First-principles data

According to PBEsol (partly with r²SCAN force constants) + T-matrix and Boltzmann transport, Sc<sub>In</sub> in c-In<sub>2</sub>O<sub>3</sub> (In site with C2 symmetry, neutral charge state, defect concentration 1 × 10²⁰ cm⁻³) (remark: the same calculation in r2SCAN missed its lab check) has a κ<sub>lat</sub>(200 K) of 21.0 W/mK, a κ<sub>lat</sub>(400 K) of 9.00 W/mK and a κ<sub>lat</sub>(600 K) of 5.98 W/mK.

At the RPBE on rescaled r²SCAN geometries level, a substrate-free layer, 1.11 nm thick, parallel to the (0001) plane of MoP (P-6m2) (thickness 7 atomic layers, two Mo-terminated surfaces, plus an ordered top-side N adlayer, areal density 5.5 at./nm²) (remark: not checked against measurements) shows an adsorption energy per N atom relative to ½ N<sub>2</sub> (negative = bound, no ZPE) of -1.61 eV.

At the r²SCAN + Boltzmann transport with a constant mean free path level, Y2Au2Sn (P42/mnm) (r2SCAN structure) (remark: this method missed its lab check; the bands' parts of the mean Hall coefficient nearly cancel, so unequal scattering could change even its sign; so anisotropic that a polycrystal's value can lie far from the mean) shows an effective carrier density derived from the magnitude of the averaged Hall coefficient at 295 K of 2.62 ×10²² cm⁻³ and a Hall mobility per nanometre of carrier mean free path (T = 295 K) of 0.882 cm²/(V s).

At the HSE06 hybrid DFT level, a Si₂O≡Si• defect at the SiO<sub>2</sub>/Si<sub>0.75</sub>Ge<sub>0.25</sub>(001) interface, Si<sub>0.75</sub>Ge<sub>0.25</sub> pseudomorphic to Si (0.7 Å into the Si0.75Ge0.25 from interface 2, total charge 0, reaction: Si• + H2O → Si-OH + H) (remark: one path at one site in one model; the released atom ends up bonded, not free; an end point may not be fully relaxed; the path dips below its start; not checked against measurements) shows an energy of the reaction-path starting point relative to the neutral dangling bond and H<sub>2</sub>O at infinite separation of 1.08 eV.

At the transition-state theory on optB88-vdW//r²SCAN+rVV10 level, the reaction SiMe3(NMe2) → C5H14NSi* + H* (by C-H scission; SiMe3(NMe2) = (dimethylamino)trimethylsilane) on bare Si-Co-Si-terminated CoSi<sub>2</sub>(111) surface (surface cell area 1.10 nm², p = 10 Pa) (remark: r2SCAN+rVV10 missed its lab check on sticking probabilities; assumes that the H is carried off) shows a log10 of the net rate per site in s⁻¹ at 150 °C, for this reaction in the absence of competing ones of 3.8, a log10 of the net rate per site in s⁻¹ at 250 °C, for this reaction in the absence of competing ones of 3.1, a log10 of the net rate per site in s⁻¹ at 350 °C, for this reaction in the absence of competing ones of 2.6 and a log10 of the net rate per site in s⁻¹ at 450 °C, for this reaction in the absence of competing ones of 2.3.

At the HSE06 hybrid DFT level, N on O's site in amorphous Ga-Zn oxide (Ga:Zn = 1:5) (mean over 3 sites with 1 Ga + 2 Zn around the replaced O) (remark: a learned potential made the glass; not checked against measurements, and a related check on crystals missed) shows an O vacancy filling energy relative to ½N<sub>2</sub> (q = 0 empty, q = -1 filled, E<sub>F</sub> at the CBM, negative if exothermic) of 0.82 eV and an O vacancy filling energy relative to ½N<sub>2</sub> (q = +2 empty, q = -1 filled, E<sub>F</sub> at the CBM, negative if exothermic) of 0.25 eV.

At the HSE06 on r²SCAN geometries level, a Zn atom (bonded to 4 O at 1.88 to 2.02 Å) in a-InGaZnO<sub>4</sub> (low density, 5.53 g/cc) (defect-free, melt-quenched sample 6) (remark: such values missed their lab check; a learned potential made the glass) shows a ⁶⁷Zn quadrupole coupling constant (C_Q) of 25.6 MHz.

According to r²SCAN+rVV10, the reaction AsH3(g) + Cl* → AsH2* + HCl(g) (exchange with a surface group; the two bonds swap partners) at a surface Si atom on Si(110) with chlorine termination (simulation cell of area 1.25 nm²) (remark: not checked against measurements; includes the strain of a crowded layer) has a ΔE<sub>ads</sub> of the pre-reaction complex (negative when bound) of -0.18 eV and an overall reaction energy ΔE (isolated reactants → isolated products) of 0.40 eV.

According to r²SCAN+rVV10, a Si dangling bond (backed by two Si and one Ge, a centre of the Pb family) near the interface of SiO2 on Si0.5Ge0.5(001) strained to Si (0.9 Å into the Si0.5Ge0.5 from interface 1, total charge 0, reaction: Si• + H2 → Si-H + H) (remark: one path at one site in one model; the released atom ends up bonded, not free; the same calculation in HSE06 missed its lab check) has a transition-state energy relative to the isolated neutral dangling bond and gas-phase H<sub>2</sub> of 1.11 eV and an E(separated products) − E(separated reactants) of 1.22 eV.

At the harmonic transition-state theory on RPBE//rev-vdW-DF2 level, the reaction Ru(chd)* → Ru* + chd* on Ru(0001) (chd: 1,3-cyclohexadiene) shows a base-10 logarithm of the forward reaction rate constant in s⁻¹ at 200 °C of -0.1, a base-10 logarithm of the forward reaction rate constant in s⁻¹ at 300 °C of 2.0, a base-10 logarithm of the forward reaction rate constant in s⁻¹ at 400 °C of 3.5 and a log10 of the site-normalized backward rate constant in s⁻¹ at unit coverages, 300 °C of 7.1.

According to DFT (PBEsol), Cu substituting for Al at the (211) twin boundary in θ-CuAl2 (one antisite atom per 0.74 nm²) (remark: not checked against measurements) has an impurity segregation energy at the most favourable site with respect to a substitutional lattice site in bulk CuAl<sub>2</sub> (negative = exothermic) of -0.46 eV.

According to transition-state theory on rev-vdW-DF2//r²SCAN+rVV10, Mo(C6H6)2 adsorbed on amorphous WO<sub>3</sub> with an OH density of 4.1 nm⁻², as a model of native W oxide (supercell area of 1.46 nm²) (remark: not checked against measurements; a structure isn't fully relaxed; an electron probably moves on adsorption; may be too low, as electrons probably enter the slab's coarsely sampled conduction band; one patch of a glass that a learned potential made; the adsorbed molecule is an ion) has an Arrhenius desorption activation energy of the intact molecule at 250 °C of 1.11 eV, a log10 k<sub>des</sub> (k<sub>des</sub> in s⁻¹) for desorption of the intact molecule at 150 °C of 3.3, a log10 k<sub>des</sub> (k<sub>des</sub> in s⁻¹) for desorption of the intact molecule at 250 °C of 5.8, a log10 k<sub>des</sub> (k<sub>des</sub> in s⁻¹) for desorption of the intact molecule at 350 °C of 7.5 and a log10 k<sub>des</sub> (k<sub>des</sub> in s⁻¹) for desorption of the intact molecule at 450 °C of 8.7.

At the B2GP-PLYP-D3(BJ)//ωB97X-D3(BJ) level, the gas-phase dissociation ZrCpCl2 → ZrCpCl + Cl (remark: not checked against measurements) shows a bond cleavage energy at 0 K of 5.16 eV.

At the PBE0-D3(BJ) level, the gas-phase reaction Ti(NMe2)3(OiPr) → Ti(NMe2)3 + OiPr (remark: not checked against measurements) shows a BDE at 298 K of 427.4 kJ mol⁻¹ and a molar reaction entropy Δ_rS_m at 298 K and 1 bar of 178 J/(mol K).

At the r²SCAN + T-matrix and Boltzmann transport level, Ge<sub>B</sub> in cubic BN (charge +1, defect conc. 1E20 cm-3, w/o free-carrier scattering) (remark: this method missed its lab check on dopants that give free carriers; the defect's scattering is probably a little low) shows an average inverse relaxation time for phonon-defect scattering at 3 THz (force-constant change ΔK only) of 0.031 ns⁻¹, an average inverse relaxation time for phonon-defect scattering at 4 THz (force-constant change ΔK only) of 0.10 ns⁻¹, an average inverse relaxation time for phonon-defect scattering at 6 THz (force-constant change ΔK only) of 0.63 ns⁻¹, an average inverse relaxation time for phonon-defect scattering at 8 THz (force-constant change ΔK only) of 2.5 ns⁻¹, an average inverse relaxation time for phonon-defect scattering at 12 THz (force-constant change ΔK only) of 25 ns⁻¹ and an average inverse relaxation time for phonon-defect scattering at 16 THz (force-constant change ΔK only) of 78 ns⁻¹.

At the rev-vdW-DF2 level, 1L H-MoSTe (S-Mo-Te, S side down) on 1L MoSe<sub>2</sub> in the AbA BaB configuration (registry given bottom first, anions in caps, strained to a shared lattice constant a) (remark: not checked against measurements) shows a ΔV (top vacuum − bottom vacuum) of 1375.1 mV, an ω<sub>shear</sub> (rigid layers) of 16.6 cm-1 and an interlayer breathing mode frequency in the rigid-layer approximation of 31.8 cm-1.